Crystal & Space group & System & Functional & Remark & Ionization energy [eV] & experiment \\
\hline
alpha-Ge(001) slab & - & H-terminated 14.4 Å slab & hybrid DFT (HSE06) & - & 4.89 & - \\
PbTiCl6 & R3 & sheet, 1 layer & DFT (LDA) & doubtful & 7.72 & - \\
Hf$_{3}$Se$_{5}$Te & #8 & two-dimensional structure, 1 ML & PBE+D3(BJ) & - & 4.97 & - \\
Al$_{2}$Ga$_{3}$P$_{5}$(11$\bar{2}$0) slab & #160 & t$_{film}$ = 7.8 Å & optB88-vdW & - & 5.61 & - \\
Cl$_{4}$H$_{2}$Mg$_{3}$(100) slab & #139 & t$_{film}$ = 3.6 Å & revPBE+D3(BJ) & - & 7.37 & - \\
zincblende AsGa(110) slab & - & t$_{film}$ = 16.0 Å & DFT-PBEsol & - & 4.93 & ionisation energy 5.4 eV (single crystal, (110) face, cleaved surface, photoelectric yield spectra) \\
LaO$_{3}$Y(11$\bar{2}$0) slab & #156 & t$_{film}$ = 7.6 Å & DFT-PBEsol & - & 4.23 & - \\
ClCuTe$_{2}$ & #14 & two-dimensional structure, 3-layer & DFT (LDA) & - & 5.31 & - \\
CdO$_{4}$Zn$_{3}$(11$\bar{2}$0) slab & #156 & t$_{film}$ = 4.9 Å & DFT-PBEsol & - & 5.95 & - \\
BaZnF4 & Cmc21 & (110) surface, 8.0 Å film & PBE0@PBE & - & 8.59 & - \\
F$_{6}$HfLi$_{2}$(10$\bar{1}$0) slab & #162 & t$_{film}$ = 12.9 Å & DFT-PBE & - & 8.63 & - \\
CdCl$_{6}$Ti & - & two-dimensional structure & hybrid DFT (HSE06) & - & 8.74 & - \\